Compound & Space group & System & Functional & Remark & Result \\
\hline
the gas-phase protolysis IrF6 + CH3SH → Ir(CH3S)F5 + HF & - & - & ωB97X-D3(BJ) & - & entropy of activation at 298 K with respect to the free reactants (doublet channel, 1 bar standard state) -151.9 J/(mol K); ΔE$_{ZPE}$ (doublet TS minus separated reactants) -3.0 kJ mol⁻¹ \\
(0001) face of beta-Si$_{3}$N$_{4}$ carrying 6.0 NH$_{2}$ sites and 6.0 NH sites per nm² & - & band of the rock of NH2 bonded to Hf and Si (mixed with the twist of NH2 bonded to Hf and Si; one mode per cell) at the reacting site before the step N-H* + N-HfCl3* → (N)2HfCl2* + HCl (earlier: HfCl4 binds at N-H and loses Cl as HCl), 1.5 nm² per periodic cell & rev-vdW-DF2 & not checked against measurements & infrared intensity per cell for polarization perpendicular to the surface 0.0 km/mol \\
an extra Ca atom in borosilicate glass with four B to 15 Si & - & charge +1, mean over cells' lowest sites & DFT (r2SCAN) & the glass is a bond-switching model; charge or spin leaves the guest in some cells & atoms-in-molecules (AIM) charge on Ca 1.63 e; total spin magnetic moment 1 Bohr magnetons \\
Al$_{3}$Nb (niobium trialuminide) & I4/mmm, no. 139 & N-vacancy pair (N$_{\mathrm{i}}$–V$_{\mathrm{Al}}$), empty 2b Al site, TiAl3-type (D0_22) structure & RPBE & not checked against measurements & relative formation energy of N (most stable site = 0) under extreme Al-rich conditions, at which a native defect forms at no energy cost 2.29 eV; relative formation energy of N (most stable site = 0) under extreme Nb-rich conditions, at which a native defect forms at no energy cost 0.14 eV; defect formation energy relative to the lowest-energy N site, with chemical potentials halfway between their extremes 0.61 eV \\
non-crystalline ZrO$_{2}$ layer over a non-crystalline Al$_{2}$O$_{3}$ underlayer & - & Zr atom (bonded to 6 O at 2.03 to 2.31 Å; 2.5 Å from the defect's centre; 4.1 Å into the amorphous ZrO2 from the interface) at an O vacancy (charge +1; spin moment 1 μB; 5.6 Å into the amorphous ZrO2 from the interface) in a stack & HSE06 ΔSCF & atoms' shifts narrowly missed their lab check; one small model of the interface; the mean of any spin-split line; includes a wider rearrangement of the stack & ΔBE (Zr 3d, same atom, with defect minus without) -1.43 eV \\
CH$_{3}$* → CH$_{2}$* + H* on Al/Cu-terminated θ-CuAl$_{2}$(101) & - & - & RPBE//rev-vdW-DF2 & not checked against measurements & reaction energy at infinite separation of the adsorbed species 0.72 eV \\
amorphous oxide of In and Ga in the atomic ratio 2:1 & - & O atom (of a hydroxyl; neighbours Ga at 1.96 Å (which has 5 O), Ga at 2.28 Å (5 O), In at 2.28 Å (6 O); H at 0.990 Å; 0.99 Å from the defect) at interstitial H (charge +1; as a hydroxyl; nearest metals Ga at 2.4 Å, In at 2.6 Å, Ga at 2.7 Å, In at 2.7 Å and Ga at 2.8 Å), 1 eV line broadening, absolute energy scale set by the measured peak of ZnO & r2SCAN with a full core hole & not checked against measurements; a learned potential made the glass & X-ray absorption cross-section σ at O K-edge peak 1 of 3 1.17 Mb; cross section at the 2nd of 3 maxima in the O K-edge NEXAFS 1.42 Mb; O K-edge absorption cross section at the 3rd of 3 peaks 1.28 Mb \\
bare MgO(100) & - & ordered monolayer of the amine C6H7N (R-NH2 → RNH2*, R = phenyl), 3.25 molecules per nm², 2 per cell & BEEF-vdW on rev-vdW-DF2 geometries & not checked against measurements & monolayer formation energy per molecule from the uncoated substrate and the vapor (negative values favorable) -0.73 eV \\